We ran r²SCAN+D4 on trigonal Zr$_4$CN$_2$Cl$_2$ [P-3m1] and found that its shear modulus is 38 GPa and its Young's modulus is 97 GPa.